Relaxed structures from a DFT study of these cases:
- Mo(CO)6 adsorbed on a full inhibitor layer of hexanethiol (bound by HexSH → C6H13S* + ½ H2; 5.6 per nm²) on bare TiN(100)
- the reaction [C6H13S]* + Mo(CO)6 → [C6H13S]Mo(CO)5* + CO at a full inhibitor layer of hexanethiol (bound by HexSH → C6H13S* + ½ H2; 5.6 per nm²) on bare TiN(100)
- the reaction Mo(CO)6 → Mo(CO)5* + CO* at a full inhibitor layer of hexanethiol (bound by HexSH → C6H13S* + ½ H2; 5.6 per nm²) on bare TiN(100)
- Mo(CO)6 adsorbed on a full inhibitor layer of hexanethiol (bound by HexSH → C6H13S* + ½ H2; 5.6 per nm²), less one molecule per cell, on bare TiN(100)
- the reaction [C6H13S]* + Mo(CO)6 → [C6H13S]Mo(CO)5* + CO at a full inhibitor layer of hexanethiol (bound by HexSH → C6H13S* + ½ H2; 5.6 per nm²), less one molecule per cell, on bare TiN(100)
- the reaction Mo(CO)6 → Mo(CO)5* + CO* at a full inhibitor layer of hexanethiol (bound by HexSH → C6H13S* + ½ H2; 5.6 per nm²), less one molecule per cell, on bare TiN(100)

They can include metastable forms and reference structures, such as a clean host or a free molecule. Learned potentials proposed many of the starting structures, and made any amorphous part.

A slab (C60H117MoN80O6S9Ti80), relaxed in r2SCAN+rVV10 with the first 80 atoms held:
353
Lattice="13.3585 0 0 0 13.3585 0 0 0 35" pbc="T T F"
N 0 0 6
N 6.679 0 6
Ti 4.676 0.668 6
Ti 11.355 0.668 6
N 2.672 1.336 6
N 9.351 1.336 6
Ti 0.668 2.004 6
Ti 7.347 2.004 6
N 5.343 2.672 6
N 12.023 2.672 6
Ti 3.34 3.34 6
Ti 10.019 3.34 6
N 1.336 4.008 6
N 8.015 4.008 6
Ti 6.011 4.676 6
Ti 12.691 4.676 6
N 4.008 5.343 6
N 10.687 5.343 6
Ti 2.004 6.011 6
Ti 8.683 6.011 6
N 0 6.679 6
N 6.679 6.679 6
Ti 4.676 7.347 6
Ti 11.355 7.347 6
N 2.672 8.015 6
N 9.351 8.015 6
Ti 0.668 8.683 6
Ti 7.347 8.683 6
N 5.343 9.351 6
N 12.023 9.351 6
Ti 3.34 10.019 6
Ti 10.019 10.019 6
N 1.336 10.687 6
N 8.015 10.687 6
Ti 6.011 11.355 6
Ti 12.691 11.355 6
N 4.008 12.023 6
N 10.687 12.023 6
Ti 2.004 12.691 6
Ti 8.683 12.691 6
Ti 0 0 8.112
Ti 6.679 0 8.112
N 4.676 0.668 8.112
N 11.355 0.668 8.112
Ti 2.672 1.336 8.112
Ti 9.351 1.336 8.112
N 0.668 2.004 8.112
N 7.347 2.004 8.112
Ti 5.343 2.672 8.112
Ti 12.023 2.672 8.112
N 3.34 3.34 8.112
N 10.019 3.34 8.112
Ti 1.336 4.008 8.112
Ti 8.015 4.008 8.112
N 6.011 4.676 8.112
N 12.691 4.676 8.112
Ti 4.008 5.343 8.112
Ti 10.687 5.343 8.112
N 2.004 6.011 8.112
N 8.683 6.011 8.112
Ti 0 6.679 8.112
Ti 6.679 6.679 8.112
N 4.676 7.347 8.112
N 11.355 7.347 8.112
Ti 2.672 8.015 8.112
Ti 9.351 8.015 8.112
N 0.668 8.683 8.112
N 7.347 8.683 8.112
Ti 5.343 9.351 8.112
Ti 12.023 9.351 8.112
N 3.34 10.019 8.112
N 10.019 10.019 8.112
Ti 1.336 10.687 8.112
Ti 8.015 10.687 8.112
N 6.011 11.355 8.112
N 12.691 11.355 8.112
Ti 4.008 12.023 8.112
Ti 10.687 12.023 8.112
N 2.004 12.691 8.112
N 8.683 12.691 8.112
Ti 4.682 0.681 10.22
Ti 11.343 0.659 10.236
Ti 0.68 2.012 10.225
Ti 7.338 1.988 10.232
Ti 3.327 3.345 10.24
Ti 10.033 3.339 10.224
Ti 6.019 4.659 10.206
Ti 12.678 4.672 10.239
Ti 2.018 6.02 10.23
Ti 8.69 5.995 10.215
N 6.676 6.682 10.234
Ti 4.65 7.337 10.229
Ti 11.359 7.359 10.241
Ti 0.664 8.671 10.243
Ti 7.372 8.696 10.232
N 5.344 9.349 10.238
Ti 3.328 10.034 10.21
Ti 10.007 10.01 10.232
Ti 6 11.37 10.218
Ti 12.704 11.356 10.23
Ti 1.988 12.688 10.234
Ti 8.696 12.685 10.233
N 13.352 0.008 10.268
N 2.675 1.332 10.27
N 9.346 1.338 10.268
N 5.337 2.677 10.265
N 12.028 2.662 10.271
N 1.331 4.02 10.27
N 8.022 3.99 10.258
N 4.014 5.337 10.27
N 10.687 5.351 10.269
N 0.002 6.671 10.276
N 2.668 8.024 10.272
N 9.353 8.006 10.265
N 12.019 9.356 10.273
N 1.334 10.679 10.271
N 8.007 10.692 10.264
N 3.998 12.038 10.26
N 10.692 12.01 10.273
N 6.685 13.351 10.268
N 6.077 4.695 12.229
N 8.616 5.962 12.243
Ti 6.679 6.683 12.217
Ti 5.342 9.352 12.222
N 3.391 10.06 12.238
N 11.289 0.633 12.294
N 4.733 0.7 12.25
N 0.727 2.038 12.26
N 7.282 1.97 12.291
N 3.278 3.317 12.305
N 10.074 3.364 12.262
N 12.62 4.643 12.286
N 2.078 6.049 12.272
N 11.407 7.368 12.309
N 0.612 8.655 12.312
N 9.945 9.982 12.288
N 5.936 11.336 12.261
N 12.752 11.386 12.26
N 1.94 12.664 12.298
N 8.739 12.718 12.277
Ti 13.354 0.021 12.379
Ti 2.687 1.322 12.375
Ti 9.342 1.357 12.382
Ti 12.037 2.649 12.372
Ti 5.336 2.704 12.372
Ti 1.331 4.035 12.378
Ti 8.035 3.964 12.357
Ti 4.033 5.336 12.378
Ti 10.66 5.374 12.366
Ti 0.013 6.659 12.382
N 4.683 7.351 12.4
Ti 2.679 8.037 12.392
Ti 9.35 8 12.377
N 7.34 8.685 12.4
Ti 12.021 9.367 12.383
Ti 1.361 10.657 12.379
Ti 8 10.69 12.374
Ti 10.701 11.998 12.371
Ti 3.989 12.065 12.368
Ti 6.693 13.325 12.363
S 3.619 0.115 14.518
S 12.954 1.407 14.523
S 8.929 2.754 14.533
S 4.965 4.154 14.502
S 0.864 5.417 14.519
S 9.988 6.797 14.542
S 2.343 9.422 14.544
S 11.635 10.74 14.518
S 7.571 11.979 14.515
H 7.225 7.943 14.748
H 7.915 5.572 14.832
H 12.015 4.553 14.975
H 5.377 11.073 15.006
H 6.743 1.915 15.142
H 9.457 9.925 15.11
H 10.786 0.567 15.183
H 2.774 3.387 15.15
H 0.196 8.58 15.238
H 1.452 12.661 15.212
C 8.458 6.323 15.419
C 12.901 4.767 15.585
C 6.316 11.178 15.564
C 11.741 0.725 15.698
C 7.691 2.058 15.674
C 3.722 3.547 15.676
C 7.582 7.538 15.703
C 1.151 8.747 15.747
C 10.399 10.048 15.654
C 2.412 12.821 15.714
H 6.681 10.175 15.801
H 10.74 9.05 15.94
H 8.048 1.066 15.964
H 4.064 2.571 16.028
H 13.247 3.811 15.985
H 2.78 11.842 16.03
H 12.112 13.101 15.999
H 1.528 7.771 16.062
H 8.207 8.325 16.137
H 12.257 6.699 16.236
H 8.765 5.827 16.344
H 5.82 6.419 16.272
H 3.205 5.486 16.445
H 1.807 1.34 16.564
H 11.119 2.582 16.575
H 7.051 3.895 16.591
C 6.394 7.281 16.629
H 5.715 8.142 16.562
H 0.571 10.634 16.592
H 9.798 11.894 16.57
H 5.629 12.939 16.57
C 12.554 5.748 16.69
C 3.542 4.517 16.832
C 6.101 11.985 16.834
C 2.256 0.4 16.903
C 11.562 1.637 16.903
C 7.493 2.941 16.899
C 0.97 9.676 16.939
C 10.205 10.926 16.877
H 10.631 4.814 16.982
H 3.25 0.649 17.296
H 12.547 1.875 17.325
H 8.47 3.171 17.341
H 4.513 4.686 17.311
H 0.087 5.953 17.294
H 11.181 11.122 17.336
H 7.079 12.231 17.265
H 1.595 3.775 17.359
H 1.949 9.88 17.391
H 5.634 2.029 17.498
H 12.428 8.861 17.539
H 8.293 10.125 17.477
H 4.283 11.005 17.483
H 9.699 0.785 17.576
C 11.428 5.255 17.595
H 0.414 12.913 17.64
H 10.315 7.07 17.757
C 6.608 2.27 17.944
C 2.549 3.99 17.857
C 9.289 10.281 17.91
C 5.27 11.263 17.887
C 10.694 1.005 17.985
C 0.043 9.081 17.993
C 1.416 13.151 18.021
C 6.794 7.089 18.088
H 5.753 10.309 18.139
H 7.051 1.307 18.229
H 2.908 3.029 18.246
H 11.797 4.449 18.238
H 7.296 6.123 18.22
H 9.67 9.282 18.162
H 11.121 0.035 18.271
H 0.447 8.117 18.327
H 1.857 12.194 18.325
C 10.849 6.39 18.433
H 7.535 7.853 18.363
H 1.956 5.91 18.639
H 4.871 6.421 18.779
H 0.825 1.647 18.943
H 5.924 4.068 18.917
H 11.672 6.974 18.859
H 5.116 8.143 18.918
H 12.768 10.939 18.887
H 8.711 12.079 18.937
H 4.609 13.046 18.889
H 10.083 2.827 18.966
C 2.301 4.939 19.02
C 5.616 7.176 19.05
C 5.119 12.108 19.144
C 1.292 0.699 19.238
C 10.545 1.868 19.232
C 6.394 3.115 19.193
H 9.242 5.174 19.209
C 13.202 9.983 19.205
C 9.161 11.108 19.179
H 0.365 4.129 19.486
H 3.246 5.14 19.541
H 6.118 12.401 19.496
H 2.297 0.962 19.598
H 11.542 2.112 19.626
H 7.368 3.374 19.63
C 9.932 5.947 19.572
H 0.82 10.232 19.638
H 10.164 11.335 19.561
H 4.594 2.103 19.776
H 11.337 9.124 19.848
H 8.741 0.925 19.909
H 9.303 6.788 19.881
H 7.352 10.189 19.89
H 3.375 11.134 19.94
C 1.292 4.384 20.016
H 12.855 13.172 20.014
C 5.539 2.414 20.24
C 9.723 1.19 20.32
O 2.608 8.398 20.335
C 12.317 9.36 20.278
C 8.349 10.433 20.276
C 4.374 11.429 20.284
C 0.498 0.076 20.378
H 1.678 3.443 20.423
H 6.039 1.488 20.549
H 11.338 4.582 20.526
C 6.029 7.002 20.505
H 8.818 9.474 20.531
H 10.2 0.241 20.589
H 12.748 8.398 20.584
H 4.893 10.499 20.552
H 6.535 6.045 20.659
H 0.969 12.488 20.669
C 10.705 5.436 20.781
H 0.553 6.274 20.769
H 6.718 7.794 20.814
H 4.708 4.185 21.177
C 0.987 5.345 21.151
H 11.353 6.222 21.178
H 5.167 7.03 21.176
H 11.698 11.212 21.228
H 13.238 1.92 21.342
H 9.01 2.968 21.334
H 7.75 12.252 21.292
H 3.719 13.251 21.258
C 5.247 3.277 21.459
C 2.614 8.482 21.473
C 12.142 10.25 21.5
C 8.225 11.295 21.525
C 4.261 12.334 21.503
C 0.377 0.98 21.596
C 9.536 2.039 21.568
H 10.037 5.12 21.584
H 1.904 5.602 21.687
H 0.284 4.922 21.87
H 9.21 11.515 21.945
H 5.25 12.621 21.868
H 1.363 1.229 21.999
H 10.499 2.31 22.009
H 6.172 3.587 21.954
H 13.106 10.465 21.964
H 4.64 2.745 22.195
H 8.956 1.51 22.327
H 11.501 9.785 22.252
H 7.632 10.806 22.298
H 3.734 11.85 22.326
H 13.164 0.502 22.394
O 13.001 7.401 23.516
C 0.71 7.804 23.529
Mo 2.627 8.553 23.533
C 4.537 9.3 23.497
O 5.605 9.702 23.476
C 3.421 6.66 23.607
C 1.868 10.461 23.614
O 3.884 5.619 23.687
O 1.453 11.519 23.724
C 2.641 8.554 25.584
O 2.647 8.546 26.725

A slab (C60H117MoN80O6S9Ti80), relaxed in r2SCAN+rVV10 with the first 80 atoms held:
353
Lattice="13.3585 0 0 0 13.3585 0 0 0 35" pbc="T T F"
N 0 0 6
N 6.679 0 6
Ti 4.676 0.668 6
Ti 11.355 0.668 6
N 2.672 1.336 6
N 9.351 1.336 6
Ti 0.668 2.004 6
Ti 7.347 2.004 6
N 5.343 2.672 6
N 12.023 2.672 6
Ti 3.34 3.34 6
Ti 10.019 3.34 6
N 1.336 4.008 6
N 8.015 4.008 6
Ti 6.011 4.676 6
Ti 12.691 4.676 6
N 4.008 5.343 6
N 10.687 5.343 6
Ti 2.004 6.011 6
Ti 8.683 6.011 6
N 0 6.679 6
N 6.679 6.679 6
Ti 4.676 7.347 6
Ti 11.355 7.347 6
N 2.672 8.015 6
N 9.351 8.015 6
Ti 0.668 8.683 6
Ti 7.347 8.683 6
N 5.343 9.351 6
N 12.023 9.351 6
Ti 3.34 10.019 6
Ti 10.019 10.019 6
N 1.336 10.687 6
N 8.015 10.687 6
Ti 6.011 11.355 6
Ti 12.691 11.355 6
N 4.008 12.023 6
N 10.687 12.023 6
Ti 2.004 12.691 6
Ti 8.683 12.691 6
Ti 0 0 8.112
Ti 6.679 0 8.112
N 4.676 0.668 8.112
N 11.355 0.668 8.112
Ti 2.672 1.336 8.112
Ti 9.351 1.336 8.112
N 0.668 2.004 8.112
N 7.347 2.004 8.112
Ti 5.343 2.672 8.112
Ti 12.023 2.672 8.112
N 3.34 3.34 8.112
N 10.019 3.34 8.112
Ti 1.336 4.008 8.112
Ti 8.015 4.008 8.112
N 6.011 4.676 8.112
N 12.691 4.676 8.112
Ti 4.008 5.343 8.112
Ti 10.687 5.343 8.112
N 2.004 6.011 8.112
N 8.683 6.011 8.112
Ti 0 6.679 8.112
Ti 6.679 6.679 8.112
N 4.676 7.347 8.112
N 11.355 7.347 8.112
Ti 2.672 8.015 8.112
Ti 9.351 8.015 8.112
N 0.668 8.683 8.112
N 7.347 8.683 8.112
Ti 5.343 9.351 8.112
Ti 12.023 9.351 8.112
N 3.34 10.019 8.112
N 10.019 10.019 8.112
Ti 1.336 10.687 8.112
Ti 8.015 10.687 8.112
N 6.011 11.355 8.112
N 12.691 11.355 8.112
Ti 4.008 12.023 8.112
Ti 10.687 12.023 8.112
N 2.004 12.691 8.112
N 8.683 12.691 8.112
Ti 4.698 0.677 10.233
Ti 11.343 0.655 10.229
N 2.678 1.338 10.246
Ti 0.666 2.017 10.206
Ti 7.335 1.987 10.233
Ti 3.347 3.335 10.224
Ti 10.025 3.332 10.214
Ti 6.018 4.648 10.225
Ti 12.676 4.677 10.237
N 4.013 5.342 10.246
Ti 2.005 6.021 10.216
Ti 8.675 6.003 10.239
Ti 4.661 7.358 10.248
Ti 11.363 7.355 10.222
Ti 0.674 8.667 10.248
N 5.346 9.347 10.232
Ti 3.353 10.017 10.227
Ti 10.005 10.003 10.244
N 1.338 10.685 10.242
Ti 5.99 11.354 10.236
Ti 12.685 11.372 10.208
Ti 2.014 12.693 10.217
Ti 8.696 12.69 10.223
N 0.001 0.01 10.257
N 9.349 1.335 10.267
N 5.343 2.667 10.257
N 12.023 2.663 10.27
N 1.334 4.017 10.261
N 8.018 3.993 10.272
N 10.68 5.349 10.26
N 0.003 6.673 10.272
N 6.672 6.673 10.257
N 2.67 8.02 10.262
N 9.347 8.003 10.28
Ti 7.348 8.684 10.253
N 12.024 9.359 10.268
N 8.008 10.685 10.278
N 4.004 12.03 10.25
N 10.687 12.008 10.272
N 6.685 13.344 10.275
N 0.718 2.048 12.231
N 10.058 3.364 12.234
Ti 4.012 5.325 12.249
N 2.053 6.031 12.243
N 11.413 7.382 12.246
Ti 1.345 10.693 12.231
N 12.751 11.399 12.234
N 8.741 12.717 12.23
N 11.311 0.636 12.305
N 4.702 0.688 12.329
Ti 2.684 1.347 12.25
N 7.322 1.963 12.291
N 3.313 3.339 12.332
Ti 8.025 3.961 12.334
N 12.61 4.639 12.276
N 6.025 4.667 12.301
N 8.624 5.962 12.294
Ti 6.67 6.668 12.306
N 4.667 7.333 12.346
Ti 5.344 9.347 12.285
N 3.331 10.031 12.312
N 9.951 9.98 12.298
N 5.967 11.338 12.272
N 1.982 12.699 12.317
Ti 0.01 0.021 12.382
Ti 9.363 1.34 12.429
Ti 12.038 2.639 12.35
Ti 1.326 4.028 12.377
Ti 10.676 5.362 12.379
Ti 0.013 6.645 12.373
Ti 2.66 8.021 12.417
Ti 9.346 7.98 12.377
N 0.66 8.691 12.385
N 7.355 8.677 12.402
Ti 12.026 9.364 12.37
Ti 8.014 10.692 12.397
Ti 3.971 12.036 12.432
Ti 10.71 11.994 12.383
Ti 6.691 13.326 12.364
Ti 5.347 2.666 12.499
O 5.287 9.426 14.412
S 13.232 1.233 14.548
S 0.858 5.301 14.474
S 10.403 6.704 14.517
S 11.678 10.731 14.496
S 7.872 12.135 14.541
S 9.333 2.577 14.59
O 6.345 6.563 14.605
S 5.47 3.312 14.787
H 0.309 8.827 14.844
S 3.969 12.445 14.774
S 2.607 8.228 14.994
H 12.094 4.327 15.139
H 1.603 12.189 15.209
C 5.442 6.574 15.343
C 4.663 9.846 15.302
H 9.56 9.857 15.256
H 11.265 0.222 15.501
H 8.458 5.611 15.49
C 13.048 4.524 15.64
C 0.912 8.427 15.66
C 10.537 10.02 15.724
H 6.03 11.185 15.729
H 7.545 1.497 15.779
H 3.497 2.378 15.785
C 2.518 12.044 15.795
C 12.277 0.422 15.869
H 4.849 1.263 15.914
H 0.131 3.559 15.889
C 9.445 5.914 15.851
H 0.551 7.423 15.859
C 8.568 1.775 16.039
C 4.564 2.31 16.02
H 10.94 9.038 15.981
C 7.04 11.465 16.006
H 9.986 4.996 16.094
H 2.607 10.99 16.053
H 12.746 12.812 16.059
H 9.125 0.851 16.219
H 7.581 10.559 16.285
H 0.395 10.285 16.608
C 2.91 5.309 16.735
H 12.133 6.161 16.705
H 9.888 11.825 16.686
H 2.091 0.536 16.809
Mo 4.094 6.999 16.781
H 11.684 2.188 16.92
O 2.362 4.326 16.939
C 12.873 5.378 16.893
H 8.664 7.646 16.869
C 0.802 9.312 16.9
H 6.339 13.289 16.879
C 10.432 10.912 16.953
C 2.529 12.92 17.047
C 12.255 1.278 17.124
H 7.934 3.539 17.075
H 0.451 5.895 17.104
C 9.357 6.823 17.069
H 10.335 7.285 17.241
C 5.543 8.325 17.234
H 11.439 11.228 17.246
C 6.91 12.407 17.187
C 8.593 2.684 17.261
H 4.834 3.955 17.336
H 1.795 9.51 17.308
H 3.569 13.112 17.331
H 13.278 1.599 17.359
C 4.854 2.87 17.408
H 9.6 3.095 17.396
H 7.89 12.76 17.515
H 12.302 8.469 17.613
O 6.523 8.787 17.627
H 5.879 2.624 17.689
H 8.778 9.852 17.862
H 11.522 4.128 18.031
C 13.304 8.695 17.999
H 5.222 11.331 17.972
H 0.79 12.027 17.965
H 10.664 0.191 18.085
H 2.882 2.296 18.07
C 12.512 4.584 18.142
C 9.769 10.222 18.141
H 7.988 5.577 18.173
C 5.154 6.105 18.163
C 1.82 12.282 18.234
C 11.668 0.552 18.33
H 13.22 3.756 18.256
C 8.947 6.075 18.332
H 0.376 7.73 18.279
C 6.191 11.702 18.334
H 7.224 1.44 18.369
C 3.107 7.736 18.429
H 10.353 9.334 18.403
C 8.165 1.968 18.542
C 3.88 2.419 18.498
H 9.675 5.276 18.521
H 2.315 11.33 18.465
H 12.265 13.016 18.542
H 6.762 10.817 18.619
H 8.895 1.189 18.789
H 4.167 1.433 18.868
O 5.793 5.712 19.041
H 12.627 10.473 19.014
H 9.065 12.007 19.127
C 13.202 9.567 19.243
H 5.432 0.106 19.31
H 1.296 0.735 19.272
H 3.535 4.387 19.284
H 11.859 6.295 19.276
H 10.994 2.309 19.361
H 7.316 3.72 19.448
C 12.541 5.445 19.398
H 8.099 7.744 19.39
C 9.651 11.113 19.372
H 0.187 5.878 19.508
O 2.773 8.117 19.457
H 0.844 9.907 19.52
C 1.814 13.151 19.485
C 11.605 1.425 19.575
C 8.863 6.977 19.555
C 5.982 12.553 19.571
H 2.842 0.066 19.742
C 7.987 2.902 19.732
C 3.791 3.394 19.667
H 9.812 7.516 19.662
H 10.646 11.477 19.653
H 12.609 1.805 19.803
H 8.945 3.375 19.98
H 6.953 12.892 19.95
H 4.773 3.505 20.142
H 1.789 2.852 20.212
H 11.591 8.474 20.157
H 8.036 10.02 20.274
H 4.266 11.479 20.29
C 12.583 8.849 20.433
H 0.156 12.149 20.402
H 11.196 4.236 20.546
H 10.05 0.319 20.556
C 9.019 10.408 20.565
H 6.457 1.757 20.701
C 2.754 3.009 20.71
C 12.185 4.69 20.669
H 7.63 5.685 20.74
H 13.186 7.964 20.658
C 5.236 11.817 20.676
C 1.163 12.471 20.681
C 11.04 0.715 20.799
H 12.883 3.855 20.8
H 9.619 9.53 20.817
C 8.567 6.234 20.851
H 5.788 10.908 20.941
H 1.715 11.552 20.913
C 7.421 2.204 20.963
H 9.344 5.48 21.019
H 11.661 13.201 21.031
H 8.074 1.369 21.244
H 3.02 2.047 21.159
H 2.292 5.021 21.369
H 11.884 10.614 21.489
H 8.267 12.172 21.587
H 4.485 0.232 21.671
H 0.585 0.933 21.707
C 12.469 9.711 21.682
H 10.283 2.463 21.838
C 2.599 4.062 21.798
H 11.496 6.395 21.819
C 8.876 11.29 21.798
H 6.541 3.942 21.915
C 12.191 5.558 21.918
H 7.698 7.903 21.93
C 5.029 12.674 21.917
C 1.09 13.346 21.923
C 10.936 1.608 22.028
H 0.096 10.026 22.034
H 13.184 5.974 22.106
C 8.478 7.149 22.064
H 9.85 11.64 22.149
C 7.234 3.132 22.155
H 9.419 7.679 22.235
H 2.086 0.226 22.301
H 11.913 1.999 22.321
H 3.543 4.225 22.324
H 5.987 12.972 22.352
H 8.179 3.59 22.456
H 1.849 3.773 22.537
H 11.982 9.168 22.496
H 8.402 10.748 22.619
H 4.462 12.145 22.686
H 0.538 12.851 22.725
H 11.898 4.984 22.801
H 10.526 1.062 22.88
H 6.833 2.594 23.017
H 8.246 6.585 22.97
